Calculated properties

According to r2SCAN+rVV10, P63/mmc Pt2B(10-10) on P63/mmc Ru(10-10), fit 3 has an ideal work of separation of 4.37 J/m2, a shortest nearest-neighbor distance across the interface of 2.07 Å and a CPD of 0.640 eV.
At the r2SCAN+rVV10 level, the Ni<sub>3</sub>Sn<sub>4</sub>(100) [C2/m]/Co<sub>2</sub>FeSi(100) [Fm-3m] interface, coincidence cell 3 shows an ideal work of separation of 3.68 J/m2, a shortest nearest-neighbor distance across the interface of 2.36 Å and a CPD of -0.0169 eV.
At the r2SCAN+rVV10 level, the CrO<sub>2</sub>(110) [P4<sub>2</sub>/mnm]/B<sub>6</sub>As(10-11) [R-3m] interface (remark: this method failed a lab check: work of separation) shows an ideal work of separation of 2.67 J/m2.
At the r2SCAN+rVV10 level, the SrS(100) [Fm-3m]/SiC(110) [F-43m] interface shows an ideal work of separation of 0.715 J/m2, a shortest nearest-neighbor distance across the interface of 2.37 Å and an interface dipole of -2.23 eV.
According to r2SCAN+rVV10, P6/mmm BaAg5(10-10) on Fm-3m Cu(111), fit 2 has an ideal work of separation of 2.13 J/m2, a shortest nearest-neighbor distance across the interface of 2.47 Å and a CPD of -0.730 eV.
According to r2SCAN+rVV10, the YbSi<sub>2</sub>(11-20) [P6/mmm]/Bi<sub>2</sub>Se<sub>3</sub>(0001) [R-3m] interface (remark: this method failed a lab check: work of separation) has an ideal work of separation of 0.557 J/m2.
According to r2SCAN+rVV10, the Hf<sub>2</sub>S(10-10) [P6<sub>3</sub>/mmc]/KHoS<sub>2</sub>(0001) [R-3m] interface (remark: this method failed a lab check: work of separation) has an ideal work of separation of 0.242 J/m2.
At the r2SCAN+rVV10 level, the PdGa(100) [P2<sub>1</sub>3]/NiSi(001) [Pnma] interface shows an ideal work of separation of 2.76 J/m2, a shortest nearest-neighbor distance across the interface of 2.38 Å and a CPD of 0.135 eV.
According to r2SCAN+rVV10, the TaIrTe<sub>4</sub>(001) [Pmn2<sub>1</sub>]/Hf(10-11) [P6<sub>3</sub>/mmc] interface has an ideal work of separation of 1.73 J/m2, a shortest nearest-neighbor distance across the interface of 2.69 Å and a CPD of 0.564 eV.
At the r2SCAN+rVV10 level, the BiOF(001) [P4/nmm]/GaP(110) [F-43m] interface shows an ideal work of separation of 0.581 J/m2, a shortest nearest-neighbor distance across the interface of 1.99 Å and an interface dipole of -1.28 eV.
At the r2SCAN+rVV10 level, the IrSi(011) [Pnma]/WC(10-10) [P-6m2] interface shows an ideal work of separation of 3.01 J/m2, a shortest nearest-neighbor distance across the interface of 1.83 Å and a CPD of -0.633 eV.
According to r2SCAN+rVV10, the Y<sub>2</sub>BiO<sub>2</sub>(001) [I4/mmm]/Li<sub>2</sub>CN<sub>2</sub>(213) [I4/mmm] interface (remark: this method failed a lab check: work of separation) has an ideal work of separation of 0.796 J/m2.
At the r2SCAN+rVV10 level, the CaF<sub>2</sub>(111) [Fm-3m]/TiO<sub>2</sub>(110) [P4<sub>2</sub>/mnm] interface shows an ideal work of separation of 0.957 J/m2, a shortest nearest-neighbor distance across the interface of 1.94 Å and an interface dipole of -0.566 eV.
According to r2SCAN+rVV10, the CaWO<sub>4</sub>(001) [I4<sub>1</sub>/a]/LiCl(100) [Fm-3m] interface has an ideal work of separation of 0.718 J/m2, a shortest nearest-neighbor distance across the interface of 2.00 Å and an interface dipole of -0.0489 eV.
According to r2SCAN+rVV10, the ZrN(100) [Fm-3m]/ThN(100) [Fm-3m] interface has an ideal work of separation of 1.37 J/m2, a shortest nearest-neighbor distance across the interface of 2.23 Å and a CPD of -0.279 eV.
According to r2SCAN+rVV10, the PtSe<sub>2</sub>(0001) [P-3m1]/Ba<sub>2</sub>Bi<sub>2</sub>O<sub>5</sub>(011) [P2<sub>1</sub>/c] interface (remark: this method failed a lab check: work of separation) has an ideal work of separation of 0.360 J/m2.